Calculated properties

| Compound | Symmetry | Theory | net magnetization [μB per atom] |
|---|---|---|---|
| calcium ferrite-type CaAl2O4 | Pnma | r2SCAN+rVV10 | 0.0 |
| hexagonal close-packed magnesium metal | - | r²SCAN | 0.0 |
| MoFe6As4 | I4mm | r²SCAN | 0.0 |
| pyrochlore Y2V2O7 | - | r2SCAN+U | 0.2 |
| rhombohedral AlGeH3CO3 | R-3, no. 148 | r2SCAN+D4 | 0.0 |
| Cs3Ga2(NH3)(NH2)F8 | P1 | HSE | 0.0 |
| corundum iridium sesquioxide | - | HSE | 0.0 |
| trigonal LiMg2IrAg2 | P-3m1, no. 164 | r²SCAN | 0.0 |
| trigonal Rb3Ba2La3Pt4Zn4C12 | P-3m1, no. 164 | r2SCAN+rVV10 | 0.0 |
| tetragonal NaScPd6 | P4/mmm, no. 123 | r²SCAN | 0.0 |
| rhombohedral diindium triselenide | R3m, no. 160 | r2SCAN+rVV10 | 0.0 |
| tetragonal Co4NbNTe4 | I4/m, no. 87 | r²SCAN | 0.0 |